Calculated properties

We ran r²SCAN on monoclinic Sr2Ca7(O2)(OH)16 [C2/m] and found that its magnetization M is 0.00 Bohr magnetons per atom.